Calculated properties

According to an optimally tuned hybrid (PBE-based, with a spin-orbit correction), TaO(AsO4) in Cmc21 has a computed band gap indirectness (E_dir − Eg) from the optimally tuned hybrid of 0.00 eV. According to an optimally tuned hybrid (PBE-based, with a spin-orbit correction), K2VSbSe2S3 in Pm has a computed band gap indirectness (E_dir − Eg) from the optimally tuned hybrid of 0.00 eV.